Formula	System	Theory	Remark	Result
Si-Si cleavage step of SiGe etching by aqueous HF (modeled with the Si(GeH₃)(SiH₃)(OH)-SiH₃ cluster)	microsolvated by 3 extra waters, 1 mol/L etchant, associative route	r²SCAN-D4/SMD//B3LYP-D4	this method missed its lab check	Gibbs energy of the reactant complex relative to the separated reactants (25 °C) 15.9 kJ/mol; Gibbs energy of the first transition state relative to the separated reactants (Si-F forms and 2 H transfers, 25 °C) 48.5 kJ/mol; Gibbs energy of the intermediate relative to the separated reactants (adduct, 25 °C) 44.2 kJ/mol; Gibbs energy of the second transition state relative to the separated reactants (Si-Si breaks and 2 H transfers, 25 °C) 92.0 kJ/mol; Gibbs energy of the product complex relative to the separated reactants (25 °C) -76.0 kJ/mol
oxidative reaction of H₂O₂ with the Ge–H bond of GeH₂(SiH₃)–H (a molecular model of SiGe) in aqueous medium	single-step oxidation in 1 M etchant, 3 extra water molecules treated explicitly	DLPNO-CCSD(T)/CBS//B3LYP-D4 plus ωB97M-V/SMD solvation	this method missed its lab check	Gibbs energy of the reactant complex relative to the separated reactants (25 °C) 30.8 kJ/mol; Gibbs energy of the transition state relative to the separated reactants (Ge-O forms, H-O forms, Ge-H breaks, O-O breaks and 4 H transfers, 25 °C) 139.7 kJ/mol; Gibbs energy of the product complex relative to the separated reactants (25 °C) -339.9 kJ/mol
aqueous HF/acetic acid etch step that breaks the Si-O bond of the SiO₂ model cluster Si(OH)₂F-OSi(OH)₃	microsolvated by 3 additional H2O, c(preassociated etchant) = 1 mol/L, associative path	PBE0-D3(BJ)/SMD//B3LYP-D4	this method missed its lab check	Gibbs energy of the reactant complex relative to the separated reactants (25 °C) 1.9 kJ/mol; Gibbs energy of the first transition state relative to the separated reactants (Si-F forms, 25 °C) 26.2 kJ/mol; Gibbs energy of the first intermediate relative to the separated reactants (adduct, 25 °C) 14.7 kJ/mol; Gibbs energy of the second transition state relative to the separated reactants (2 H transfers, 25 °C) 33.6 kJ/mol; Gibbs energy of the second intermediate relative to the separated reactants (adduct, 25 °C) 31.7 kJ/mol; Gibbs energy of the third transition state relative to the separated reactants (Si-O breaks, 25 °C) 38.5 kJ/mol
the aqueous cleavage of the Ge-Ge bond of GeH2(GeH3)-GeH3 (a cluster model of germanium) by HF2⁻	3 further explicit waters, etchant at 1 mol/L, direct path with no adduct	ωB97M-V/SMD//B3LYP-D4	this method missed its lab check	Gibbs energy of the reactant complex relative to the separated reactants (25 °C) 28.8 kJ/mol; Gibbs energy of the transition state relative to the separated reactants (Ge-F forms, Ge-Ge breaks and H transfer, 25 °C) 145.8 kJ/mol; Gibbs energy of the product complex relative to the separated reactants (25 °C) 33.3 kJ/mol
aqueous cleavage of the Zn-O bond of Zn(OH)(H2O)2-OZn(OH)(H2O)2 (a cluster model of an oxide of In, Ga, Zn or Sn, such as IGZO or ITO) by HO2⁻ (keeping its O-O bond)	with 3 extra explicit water molecules and 1 M etchant, route where the new group first attaches to the metal	PBE0-D3(BJ)/SMD//B3LYP-D4	this method missed its lab check; includes the metal's uptake of water; the metal may hold too few waters; forms with a further bridge, which can be much lower, were left out	Gibbs energy of the reactant complex relative to the separated reactants (25 °C) -33.6 kJ/mol; Gibbs energy of the first transition state relative to the separated reactants (Zn-O forms and H transfer, 25 °C) -18.8 kJ/mol; Gibbs energy of the intermediate relative to the separated reactants (with the bond whole and a new group other than water on the metal, 25 °C) -32.6 kJ/mol; Gibbs energy of the second transition state relative to the separated reactants (Zn-O breaks, 25 °C) -7.0 kJ/mol; Gibbs energy of the product complex relative to the separated reactants (25 °C) -21.5 kJ/mol
aqueous reaction in which NH₃ breaks the Sn-O bond of the Sn(CH₃)(OH)₂-OSn(OH)₂CH₃ cluster (a model for a tin-oxo metal oxide resist)	with 3 extra explicit water molecules and 1 M etchant, route where the new group first attaches to the metal	ωB97M-V/C-PCM//B3LYP-D4	this method missed its lab check; includes the metal's uptake of water; the metal may hold too few waters; forms with a further bridge, which can be much lower, were left out	Gibbs energy of the reactant complex relative to the separated reactants (25 °C) -5.2 kJ/mol; Gibbs energy of the first transition state relative to the separated reactants (Sn-N forms, 25 °C) 9.0 kJ/mol; Gibbs energy of the first intermediate relative to the separated reactants (with the bond whole and a new group other than water on the metal, 25 °C) -22.9 kJ/mol; Gibbs energy of the second transition state relative to the separated reactants (2 H transfers, 25 °C) 7.7 kJ/mol; Gibbs energy of the second intermediate relative to the separated reactants (with the bond whole and a new group other than water on the metal, 25 °C) -35.4 kJ/mol; Gibbs energy of the third transition state relative to the separated reactants (Sn-O breaks, 25 °C) -10.8 kJ/mol
Si-C bond breaking by aqueous N(CH₃)₄⁺ OH⁻ etchant in the Si(OSiH₃)₃-CH₃ cluster model of low-k carbon-doped oxide	microsolvated by 3 additional H2O, c(preassociated etchant) = 1 mol/L, associative path	ωB97M-V/SMD//B3LYP-D4	this method missed its lab check	Gibbs energy of the reactant complex relative to the separated reactants (25 °C) 32.6 kJ/mol; Gibbs energy of the first transition state relative to the separated reactants (Si-O forms, 25 °C) 52.9 kJ/mol; Gibbs energy of the intermediate relative to the separated reactants (adduct, 25 °C) 14.5 kJ/mol; Gibbs energy of the second transition state relative to the separated reactants (Si-C breaks and H transfer, 25 °C) 126.7 kJ/mol; Gibbs energy of the product complex relative to the separated reactants (25 °C) -110.4 kJ/mol
the aqueous cleavage of the Si-O bond of Si(OH)3-OAl(OH)3⁻ (a cluster model of a silicate of Al) by OH⁻	3 further explicit waters, etchant at 1 mol/L, associative path	r²SCAN-D4/SMD//B3LYP-D4	this method missed its lab check; continuum solvation is poor at so high a charge; includes the metal's uptake of water; the metal may hold too few waters; forms with a further bridge, which can be much lower, were left out	Gibbs energy of the reactant complex relative to the separated reactants (25 °C) -6.4 kJ/mol; Gibbs energy of the first transition state relative to the separated reactants (Si-O forms, 25 °C) 53.6 kJ/mol; Gibbs energy of the first intermediate relative to the separated reactants (adduct, 25 °C) 41.2 kJ/mol; Gibbs energy of the second intermediate relative to the separated reactants (adduct, 25 °C) 66.9 kJ/mol; Gibbs energy of the product complex relative to the separated reactants (25 °C) 9.4 kJ/mol
aqueous cleavage of the Ge-O bond of GeH(GeH3)2-OH (a cluster model of germanium) by HF2⁻	microsolvated by 3 extra waters, 1 mol/L etchant, associative route	ωB97M-V/C-PCM//B3LYP-D4	this method missed its lab check	Gibbs energy of the reactant complex relative to the separated reactants (25 °C) 22.9 kJ/mol; Gibbs energy of the first transition state relative to the separated reactants (Ge-F forms and 2 H transfers, 25 °C) 48.6 kJ/mol; Gibbs energy of the first intermediate relative to the separated reactants (adduct, 25 °C) 34.2 kJ/mol; Gibbs energy of the second transition state relative to the separated reactants (2 H transfers, 25 °C) 54.8 kJ/mol; Gibbs energy of the second intermediate relative to the separated reactants (adduct, 25 °C) 24.9 kJ/mol; Gibbs energy of the product complex relative to the separated reactants (25 °C) 12.0 kJ/mol
the aqueous cleavage of the Si-C bond of Si(OH)3-C≡CH (a cluster model of a low-k film, as made or after a plasma) by OH⁻	3 further explicit waters, etchant at 1 mol/L, associative path	DLPNO-CCSD(T)/CBS//B3LYP-D4 plus ωB97M-V/SMD solvation	this method missed its lab check	Gibbs energy of the reactant complex relative to the separated reactants (25 °C) -22.0 kJ/mol; Gibbs energy of the first transition state relative to the separated reactants (Si-O forms and H transfer, 25 °C) 37.5 kJ/mol; Gibbs energy of the intermediate relative to the separated reactants (adduct, 25 °C) -3.4 kJ/mol; Gibbs energy of the second transition state relative to the separated reactants (Si-C breaks and H transfer, 25 °C) 20.0 kJ/mol; Gibbs energy of the product complex relative to the separated reactants (25 °C) -67.7 kJ/mol
F⁻-mediated splitting of Si(OH)₃-OSi(OH)₃ (SiO₂ model cluster) at its Si–O bond under aqueous conditions	microsolvated by 3 extra waters, 1 mol/L etchant, associative route	r²SCAN-D4/SMD//B3LYP-D4	this method missed its lab check	Gibbs energy of the reactant complex relative to the separated reactants (25 °C) -17.8 kJ/mol; Gibbs energy of the first transition state relative to the separated reactants (Si-F forms, 25 °C) 15.0 kJ/mol; Gibbs energy of the intermediate relative to the separated reactants (adduct, 25 °C) 3.4 kJ/mol; Gibbs energy of the second transition state relative to the separated reactants (Si-O breaks, 25 °C) 39.9 kJ/mol; Gibbs energy of the product complex relative to the separated reactants (25 °C) 8.3 kJ/mol
reaction in which H₂O₂ keeps its own O–O bond while splitting the Hf–O bond of HfF₃–OSi(OH)₃ (a cluster model of hafnium silicate) in water	with 3 extra explicit water molecules and 1 M etchant, route where the new group first attaches to the metal	r²SCAN-D4/SMD//B3LYP-D4	this method missed its lab check; includes the metal's uptake of water; the metal may hold too few waters; forms with a further bridge, which can be much lower, were left out	Gibbs energy of the reactant complex relative to the separated reactants (25 °C) -80.5 kJ/mol; Gibbs energy of the first transition state relative to the separated reactants (Hf-O forms, 25 °C) -56.0 kJ/mol; Gibbs energy of the first intermediate relative to the separated reactants (with the bond whole and a new group other than water on the metal, 25 °C) -74.2 kJ/mol; Gibbs energy of the second transition state relative to the separated reactants (2 H transfers, 25 °C) -40.9 kJ/mol; Gibbs energy of the second intermediate relative to the separated reactants (with the bond whole and a new group other than water on the metal, 25 °C) -71.2 kJ/mol; Gibbs energy of the third transition state relative to the separated reactants (Hf-O breaks, 25 °C) -31.5 kJ/mol
W–O bond cleavage in WO₂(OH)-OWO₂OH (a cluster model of WO₃) by HBr in aqueous solution	reactants plus 3 explicit H2O, preformed etchant complex conc. 1 M, incoming group attaches to the metal first	LC-ωPBE-D3(BJ)/SMD//B3LYP-D4	this method missed its lab check; includes the metal's uptake of water; the metal may hold too few waters; forms with a further bridge, which can be much lower, were left out	Gibbs energy of the reactant complex relative to the separated reactants (25 °C) -20.4 kJ/mol; Gibbs energy of the first transition state relative to the separated reactants (W-Br forms, 25 °C) 27.1 kJ/mol; Gibbs energy of the intermediate relative to the separated reactants (with the bond whole and a new group other than water on the metal, 25 °C) -20.4 kJ/mol; Gibbs energy of the second transition state relative to the separated reactants (W-O breaks, 25 °C) 12.5 kJ/mol; Gibbs energy of the product complex relative to the separated reactants (25 °C) -7.0 kJ/mol
aqueous cleavage of the Si-H bond of SiH(SiH3)2-H (a cluster model of silicon) by HF2⁻ with NH4⁺	microsolvated by 3 additional H2O, c(preassociated etchant) = 1 mol/L, associative path	ωB97M-V/SMD//B3LYP-D4	this method missed its lab check	Gibbs energy of the reactant complex relative to the separated reactants (25 °C) 29.6 kJ/mol; Gibbs energy of the first transition state relative to the separated reactants (Si-F forms and 2 H transfers, 25 °C) 75.0 kJ/mol; Gibbs energy of the intermediate relative to the separated reactants (adduct, 25 °C) 69.4 kJ/mol; Gibbs energy of the second transition state relative to the separated reactants (Si-H breaks and H transfer, 25 °C) 83.3 kJ/mol; Gibbs energy of the product complex relative to the separated reactants (25 °C) -39.4 kJ/mol
Si-Ge bond breaking by OH⁻(aq) in SiGe modeled as a SiH₂(GeH₃)-GeH₃ cluster	microsolvated by 3 extra waters, 1 mol/L etchant, associative route	ωB97M-V/SMD//B3LYP-D4	this method missed its lab check	Gibbs energy of the reactant complex relative to the separated reactants (25 °C) 29.2 kJ/mol; Gibbs energy of the first transition state relative to the separated reactants (Si-O forms, 25 °C) 51.8 kJ/mol; Gibbs energy of the first intermediate relative to the separated reactants (adduct, 25 °C) 23.6 kJ/mol; Gibbs energy of the second intermediate relative to the separated reactants (with the bond broken and a new group on the center, 25 °C) 12.6 kJ/mol; Gibbs energy of the third transition state relative to the separated reactants (H transfer, 25 °C) 23.4 kJ/mol; Gibbs energy of the product complex relative to the separated reactants (25 °C) -60.1 kJ/mol
aqueous cleavage of the Si-Si bond of Si(SiH3)(CH3)(OH)-SiH3 (a cluster model of silicon with carbon) by F⁻	microsolvated by 3 extra waters, 1 mol/L etchant, associative route	LC-ωPBE-D3(BJ)/SMD//B3LYP-D4	this method missed its lab check	Gibbs energy of the reactant complex relative to the separated reactants (25 °C) 25.4 kJ/mol; Gibbs energy of the first transition state relative to the separated reactants (Si-F forms, 25 °C) 65.9 kJ/mol; Gibbs energy of the first intermediate relative to the separated reactants (adduct, 25 °C) 58.9 kJ/mol; Gibbs energy of the second transition state relative to the separated reactants (Si-Si breaks, 25 °C) 83.8 kJ/mol; Gibbs energy of the second intermediate relative to the separated reactants (with the bond broken and a new group on the center, 25 °C) 64.7 kJ/mol; Gibbs energy of the third transition state relative to the separated reactants (H transfer, 25 °C) 64.5 kJ/mol
Si–Si backbond rupture by OH⁻ in an aqueous medium at a Si(100) site modeled as Si(OH)F-Si on an edge of a Si10 cage with H termination	microsolvated by 3 extra waters, 1 mol/L etchant, associative route	ωB97M-V/C-PCM//B3LYP-D4	this method missed its lab check	Gibbs energy of the reactant complex relative to the separated reactants (25 °C) -29.4 kJ/mol; Gibbs energy of the first transition state relative to the separated reactants (Si-O forms and H transfer, 25 °C) 23.6 kJ/mol; Gibbs energy of the first intermediate relative to the separated reactants (adduct, 25 °C) -35.4 kJ/mol; Gibbs energy of the second transition state relative to the separated reactants (Si-Si breaks, 25 °C) -37.8 kJ/mol; Gibbs energy of the second intermediate relative to the separated reactants (with the bond broken and a new group on the center, 25 °C) -53.8 kJ/mol; Gibbs energy of the third transition state relative to the separated reactants (H transfer, 25 °C) -36.5 kJ/mol
reaction of aqueous HF with Ga(OH)₂(H₂O)-OZn(OH)(H₂O)₂ (a model cluster for oxides of In, Ga, Zn or Sn, including IGZO and ITO) that breaks the Ga-O bond	with 3 extra explicit water molecules and 1 M etchant, route where the new group first attaches to the metal	LC-ωPBE-D3(BJ)/SMD//B3LYP-D4	this method missed its lab check; includes the metal's uptake of water; the metal may hold too few waters; forms with a further bridge, which can be much lower, were left out	Gibbs energy of the reactant complex relative to the separated reactants (25 °C) -24.2 kJ/mol; Gibbs energy of the first transition state relative to the separated reactants (Ga-F forms, 25 °C) 4.1 kJ/mol; Gibbs energy of the intermediate relative to the separated reactants (with the bond whole and a new group other than water on the metal, 25 °C) -18.5 kJ/mol; Gibbs energy of the second transition state relative to the separated reactants (Ga-O breaks, 25 °C) 4.5 kJ/mol; Gibbs energy of the product complex relative to the separated reactants (25 °C) -11.6 kJ/mol
the aqueous cleavage of the Ti-N bond of Ti(OH)3-NHTi(OH)3 (a cluster model of the oxidised surface of a nitride of Ti) by OH⁻	3 further explicit waters, etchant at 1 mol/L, hydrolysis	PBE0-D3(BJ)/SMD//B3LYP-D4	this method missed its lab check; includes the metal's uptake of water; the metal may hold too few waters; forms with a further bridge, which can be much lower, were left out	Gibbs energy of the reactant complex relative to the separated reactants (25 °C) -57.6 kJ/mol; Gibbs energy of the transition state relative to the separated reactants (Ti-N breaks and H transfer, 25 °C) -48.4 kJ/mol; Gibbs energy of the product complex relative to the separated reactants (25 °C) -105.4 kJ/mol
aqueous-phase Si-H cleavage reaction between HF and the Si(GeH₃)(OH)₂-H cluster representing SiGe	microsolvated by 3 extra waters, 1 mol/L etchant, associative route	PBE0-D3(BJ)/SMD//B3LYP-D4	this method missed its lab check	Gibbs energy of the reactant complex relative to the separated reactants (25 °C) 15.4 kJ/mol; Gibbs energy of the first transition state relative to the separated reactants (Si-F forms and 2 H transfers, 25 °C) 49.9 kJ/mol; Gibbs energy of the intermediate relative to the separated reactants (adduct, 25 °C) 45.8 kJ/mol; Gibbs energy of the second transition state relative to the separated reactants (Si-H breaks and H transfer, 25 °C) 60.9 kJ/mol; Gibbs energy of the product complex relative to the separated reactants (25 °C) -81.5 kJ/mol
F⁻-mediated splitting of Si(OH)F₂-OSiH₃ (SiO₂ model cluster) at its Si–O bond under aqueous conditions	microsolvated by 3 extra waters, 1 mol/L etchant, associative route	ωB97M-V/C-PCM//B3LYP-D4	this method missed its lab check	Gibbs energy of the reactant complex relative to the separated reactants (25 °C) 8.4 kJ/mol; Gibbs energy of the first intermediate relative to the separated reactants (adduct, 25 °C) -21.0 kJ/mol; Gibbs energy of the second transition state relative to the separated reactants (Si-O forms, 25 °C) 5.2 kJ/mol; Gibbs energy of the second intermediate relative to the separated reactants (adduct, 25 °C) 5.9 kJ/mol; Gibbs energy of the third transition state relative to the separated reactants (2 H transfers, 25 °C) 48.1 kJ/mol; Gibbs energy of the third intermediate relative to the separated reactants (adduct, 25 °C) 26.3 kJ/mol
Ge-Te hydrolysis step in acidic wet etching of GeTe (modeled by the GeH₂(OH)-TeGeH₃ cluster) with aqueous H₃O⁺	3 additional explicit water molecules, 1 M etchant, direct pathway without adduct formation	ωB97M-V/C-PCM//B3LYP-D4	this method missed its lab check; probably too high, as the hydronium must stay beside the bond	Gibbs energy of the reactant complex relative to the separated reactants (25 °C) 33.2 kJ/mol; Gibbs energy of the first transition state relative to the separated reactants (3 H transfers, 25 °C) 122.4 kJ/mol; Gibbs energy of the intermediate relative to the separated reactants (with the bond whole, 25 °C) 125.6 kJ/mol; Gibbs energy of the second transition state relative to the separated reactants (Ge-O forms and Ge-Te breaks, 25 °C) 122.8 kJ/mol; Gibbs energy of the product complex relative to the separated reactants (25 °C) 76.8 kJ/mol
F⁻-mediated Si–Si scission of SiH₂(OH)-Si(SiH₃)(GeH₃)₂ (a cluster representing SiGe) in aqueous medium	microsolvated by 3 extra waters, 1 mol/L etchant, associative route	ωB97M-V/SMD//B3LYP-D4	this method missed its lab check	Gibbs energy of the reactant complex relative to the separated reactants (25 °C) 22.5 kJ/mol; Gibbs energy of the first transition state relative to the separated reactants (Si-F forms, 25 °C) 42.5 kJ/mol; Gibbs energy of the first intermediate relative to the separated reactants (adduct, 25 °C) 29.3 kJ/mol; Gibbs energy of the second transition state relative to the separated reactants (Si-Si breaks, 25 °C) 48.8 kJ/mol; Gibbs energy of the second intermediate relative to the separated reactants (with the bond broken and a new group on the center, 25 °C) 13.3 kJ/mol; Gibbs energy of the third transition state relative to the separated reactants (H transfer, 25 °C) 25.0 kJ/mol
the aqueous cleavage of the Si-O bond of Si(CH3)(OH)2-OSi(OH)3 (a cluster model of a low-k organosilicate) by water (helped by H3PO4)	3 further explicit waters, etchant at 1 mol/L, direct path with no adduct	PBE0-D3(BJ)/SMD//B3LYP-D4	this method missed its lab check	Gibbs energy of the reactant complex relative to the separated reactants (25 °C) 3.2 kJ/mol; Gibbs energy of the transition state relative to the separated reactants (Si-O forms, Si-O breaks and 2 H transfers, 25 °C) 80.5 kJ/mol; Gibbs energy of the product complex relative to the separated reactants (25 °C) 10.1 kJ/mol